[B3LYP-D4/C-PCM] the second transition state in the aqueous cleavage of the Ta-O bond of TaO(OH)2-OTaO(OH)2 (a cluster model of Ta2O5) by HO2⁻ (keeping its O-O bond), 3 further explicit waters, etchant at 1 mol/L, a path on which the metal first binds the new group; at this point: H transfer: length of the Ta–O bond to the leaving group = 1.976 Å, magnitude of the imaginary wavenumber = 512 cm⁻¹
[B3LYP-D4/C-PCM] transition state 1 in the aqueous-phase Ta–O scission of the Ta2O5 model cluster TaO(OH)2-OTaO(OH)2 by H3PO4, 2 further explicit waters, etchant at 1 mol/L, a path on which the metal first binds the new group; at this point: Ta-O forms: length of the Ta–O bond to the leaving group = 1.899 Å, magnitude of the imaginary wavenumber = 57 cm⁻¹, bond-forming Ta–O distance = 3.102 Å, ∠(forming bond, bond to LG) = 76 deg